{"formula": "orthorhombic perovskite CaCoO3", "sg": "Pnma", "xc": "r²SCAN+U", "average volume per atom [A^3/atom]": 11}